formula; space group; method; total energy with respect to the Pma2 structure [meV atom⁻¹]
CuBiO2; P21/m; SevenNet-0 (machine-learned potential); -180.9